Within v2-sregTM, Hf2VS2Se4 [No. 164] (+0.8% [0001] uniaxial strain) is found to have a net moment of 0.12 μB/atom.

ZrTaSi [I4/mmm] was studied in DFT (PBEsol), where its density of states within about 0.2 eV of the Fermi level equals 0.480 states/eV per atom.

ZnTiGeO5 [No. 15] was studied in MACE-MPA-0 (machine-learned potential), where its energy of formation equals -2.24 eV/atom.

TaSn [F-43m] was studied in LAK, where its volume equals 33.4 Å³/atom.